| Formula | Space group | Functional | abs(m_spin) on Mn (SOC) [Bohr magnetons] |
|---|---|---|---|
| MnAu5Bi | P4/mmm, no. 123 | r2SCAN | 4.36 |